Computed values

- BaIrGaO6 (P312), (11-20) surface, 7.8 Å film: r²SCAN E_surf 0.63 J m-2
- Hf2S5TeZr (P1, No. 1): HSE06+D3 mean Zr–neighbor distance (6 nearest neighbors) 2.612 Å
- HfMg2N4Zr (P2/m, No. 10), Y-on-Zr substitution, 1 out of 4: SOGGA ΔE_sub 2.20 eV
- Co2Ga2Y (I4/mmm, No. 139), (100) surface, film thickness 8.0 Å: PBEsol E_surf 1.86 J m-2
- AlMnV4 (P4/mmm, No. 123), Zr-on-vanadium substitution (next to 4 Al, 1 Mn and 9 V), 1 out of 16: MS0 (remark: doubtful: it includes the strain energy of another functional's geometry) ΔE_sub 0.39 eV
- La3Te4 (I-43d, No. 220), I-on-Te substitution, 1 out of 16: optPBE-vdW (remark: doubtful: it includes the strain energy of another functional's geometry) ΔE_sub 0.49 eV
- CaSe4Y2 (Imma, No. 74), (110) surface, film thickness 14.5 Å: r²SCAN CBM depth below vacuum 3.53 eV
- Hf2ZnAl3 (R-3m): LAK electronic density of states near the Fermi level (within about 0.4 eV) 0.379 states/eV per atom